Computed values

compound  case  functional  minimum Sc–O distance between central atom and ligand [Å]  maximum Sc–O distance (central atom to ligand) [Å]  smallest angle subtended at scandium by two bonded oxygen atoms [°]  largest ∠O–Sc–O [°]
gaseous Sc(OH)(OEt)2⁻  doublet, anion of: diethoxo(hydroxo)scandium  ωB97X-D3(BJ)  1.923  1.953  112  113